DFT results

crystal, system, method, remark, result
the gas-phase ion-pair formation e⁻ + Si(nPr)F3 → SiF3⁻ + nPr⁺ (rearranged) + e⁻, -, ωB97M-V//ωB97X-D3(BJ), not checked against measurements, thermochemical threshold at 0 K 8.81 eV
Cu vacancy on Al/Cu-terminated D513 Cu2Al3(11-20), bulk-truncated surface, RPBE + transition-state theory with r2SCAN vibrations, the same calculation in r2SCAN missed its lab check on pure metals' adatoms; this ideal face wouldn't be stable in equilibrium, "log10 D_defect (cm²/s) at 300 °C, ⊥ [001] -9.8; log10 of the surface mass-transport diffusivity δD (cm³/s) at 100 °C across [001], stoichiometric crystal -27.3; log10 of the surface mass-transport diffusivity δD (cm³/s) at 300 °C across [001], stoichiometric crystal -20.8; log10 of the surface mass-transport diffusivity δD (cm³/s) at 400 °C across [001], stoichiometric crystal -19.0"